Calculated properties

formula  symmetry  system  theory  ΔE_F* (HSE06) [eV]
Y2O2(O2)  C2/m  (001) surface  the study of adsorption in HSE06 (starting from r²SCAN's structures)  1.489